Simulation summary

crystal	symmetry	case	theory	remark	result	measured
CuAu-ordered CuAlSe$_{2}$	-	under uniaxial strain of -1.6% in the [110] direction	r²SCAN+D3(BJ)	-	lowest optical-branch frequency at the BZ center (negative for an imaginary mode) 53.57 1/cm	-
TiSnS$_{2}$Se$_{2}$	Pm	at 4 GPa	HSE06+D3(BJ)	-	volume per atom 19.9 A^3/atom	-
ScGaAlN$_{3}$	I4mm	+1.6% [001] uniaxial strain, lateral dimensions fixed	rSCAN	-	computed E$_{g}$ (direct) 1.256 eV	-
orthorhombic WP	-	under uniaxial strain of +2% in the [100] direction	HSEsol	-	computed bandgap energy 0.00 eV	unstrained WP (B31, Pnma): band gap 0 eV (a metal, no gap)
Zr2Co2Ag	Immm	+0.75% biaxial strain in the (001) plane	EAM (force field)	doubtful: it relaxed to a cell whose proportions differ from the given one's by over 8%; without LO-TO splitting	highest optical phonon frequency at Γ 298 1/cm	-
Fr$_{2}$Na$_{3}$I$_{3}$Cl$_{2}$	Cm	-	PBEsol	-	avg. distance from I to its 2 NNs 3.114 Å; avg. distance from Cl to its 2 NNs 2.824 Å	-
RbK2NaI4	P2/m	-	G0W0+BSE	-	589 nm refractive index with excitonic contributions included 1.785	-
Mg3HgTe4	P-43m	-1.5% uniaxial strain along [001]	HSE06	-	crystallographic density D$_{x}$ 4.782 g cm⁻³; ⟨d$_{NN}$⟩ 2.800 Å; minimum distance from Te to its nearest neighbors 2.794 Å; longest Te–neighbour distance in the first coordination sphere 2.845 Å; ⟨ε$_{⊥}$⟩ 0.599 %	-
AgZn$_{2}$GaTe$_{4}$	I-42m	-	PET-OMat-S (machine-learned potential)	-	heat of formation -0.38 eV per atom	-
InGaAlN3	P3m1	-3% biaxial strain in the (11-20) plane	r2SCAN	without LO-TO splitting	highest optical phonon frequency at Γ 810 1/cm	-
TiTaNbC$_{3}$	P4mm	-	PBEsol	without LO-TO splitting	highest optical phonon frequency at Γ 685 1/cm	-
Mg$_{2}$Zn$_{3}$Al	R-3m	-	r2SCAN	-	volume per atom 16.6 A^3/atom	-
Cd3Hg5S6Se2	P3m1	-	r2SCAN	-	heat of formation -0.44 eV per atom	-
Zr$_{2}$AlIn	I4/mmm	-	PBEsol	-	lowest optical-branch frequency at the BZ center (negative for an imaginary mode) 127.4 1/cm; phonon-limited in-plane resistivity ρ$_{ab}$ at 300 K 17.05 μΩ cm; phonon-induced electrical resistivity in the c direction at 300 K 47.65 μΩ cm; electron-phonon coupling parameter 0.394; electronic MFP λ$_{e}$ (T = 300 K) 6.748 nm	-
CuNb$_{2}$S$_{5}$O	P1	under uniaxial strain of +3% in the [010] direction	PBEsol	-	density of states within about 0.2 eV of the Fermi energy 0.306 states/eV per atom; E$_{strain}$ 2.942 meV per atom; uniaxial stress σ (positive in tension) 1.532 GPa	-
Mg$_{2}$TiGeO$_{6}$	R3	-	LDA	-	effective mass of electrons 1.37 m_e	-